{"formula": "SiH2I2* → SiH2I* + I* on O-precovered, Si-terminated tetragonal MoSi2(112) (12.1 O/nm²)", "case": "slab cell with a surface area of 1.24 nm²", "xc": "harmonic transition-state theory on RPBE//rev-vdW-DF2", "remark": "the surface itself rearranges; the layer has a lower arrangement that the search missed; the barrier may be too high, as the path starts above the reactants' lowest state; the layer rearranges into a higher form than its reference, and a lower one may exist; may include a further rebuilding of the surface", "log10 of the backward rate constant in s⁻¹ (300 °C, per site at unit coverages)": -18.5}
{"formula": "MgNi2Sn", "sg": "Fm-3m", "xc": "r2SCAN + Boltzmann transport", "remark": "this method missed its lab check", "electron mean free path at 295 K, as ρλ over the phonon-limited resistivity [nm]": 9.68, "current-weighted electron mean free path at 295 K [nm]": 13.5}
{"formula": "a-Al2O3 with an OH site density of 7.2 sites/nm²", "case": "MoO2Cl2 adsorbed on a full inhibitor layer of ethanol (bound by EtOH + OH* → C2H5O* + H2O; 5.4 per nm²), in-plane cell area 1.11 nm²", "xc": "transition-state theory on rev-vdW-DF2//r2SCAN+rVV10", "remark": "not checked against measurements; one patch of a glass that a learned potential made; the slab has a lower form; with estimated vibrations", "log10 of the rate constant of molecular desorption in s⁻¹ (250 °C)": 12.0}
{"formula": "the gas-phase dissociation BMe(NMe2)2 → BMe(NMe2) + NMe2", "xc": "B2GP-PLYP-D3(BJ)//ωB97X-D3(BJ)", "remark": "not checked against measurements", "bond dissociation energy at 0 K [eV]": 4.59}